With HSE06, we obtain for O interstitial near the amorphous Al$_2$O$_3$/amorphous SiO$_2$ interface (site in a-Al$_2$O$_3$ at 2.0 Å from interface no. 1, coordinated by 3 Al in the +2 state and by 4 Al in the -2 state) (remark: one site in one model; a metastable level; the glass itself may hold the carrier; includes a wider rearrangement of the stack; not converged with the cell's size; an unsure charge correction; this method missed its lab check) an E$_t$ − E$_v$ (-1/-2), a-Al$_2$O$_3$ of 0.76 eV, a depth of the (-1/-2) defect level below the conduction band edge of amorphous Al$_2$O$_3$ of 4.68 eV, an E$_t$ − E$_v$ (-1/-2), a-SiO$_2$ of 1.28 eV and a depth of the (-1/-2) defect level below the conduction band edge of amorphous SiO$_2$ of 6.19 eV. With HSE06, we obtain for a Si vacancy near the Al$_2$O$_3$/4H-SiC(0001) interface (5.9 Å into 4H-SiC from interface 1 (Si face, (0001), 4H-SiC/Al$_2$O$_3$), site bonded to 4 C) (remark: one site in one model; the defect moves or rebonds away from this site; this method missed its lab check) an E$_t$ − E$_v$ (+1/0), a-Al$_2$O$_3$ of 3.53 eV, a depth of the (+1/0) defect level below the conduction band edge of amorphous Al$_2$O$_3$ of 1.91 eV, a thermodynamic charge-state transition energy (0/-1) measured from the valence band top of 4H-SiC of 2.07 eV, a 0/-1 charge-transition level with respect to the 4H-SiC CBM, positive below it of 1.07 eV, an E$_t$ − E$_v$ (0/-1), a-Al$_2$O$_3$ of 3.56 eV and a depth of the (0/-1) defect level below the conduction band edge of amorphous Al$_2$O$_3$ of 1.87 eV.